At the r2SCAN meta-GGA level, Y2RhPd3Ga4 in P-4m2, No. 115 shows a number of 4d electrons per yttrium atom in filled states of 1.8, a barycentre of the filled part of the Y 4d band referenced to the Fermi energy of -2.50 eV, a number of 4d electrons per rhodium atom in filled states of 8.4, a barycentre of the filled part of the Rh 4d band referenced to the Fermi energy of -2.54 eV, a number of 4d electrons per palladium atom in filled states of 9.2 and a barycentre of the filled part of the Pd 4d band referenced to the Fermi energy of -3.73 eV. At the r2SCAN+U level, NiGa2O4 (nickel gallate) in R3m, No. 160 shows an elastic constant C11 of 339 GPa, an elastic constant C12 of 140 GPa, an elastic constant C13 of 126 GPa, an elastic constant C33 of 344 GPa, an elastic constant C44 of 43.7 GPa and an elastic constant C14 of 18.7 GPa.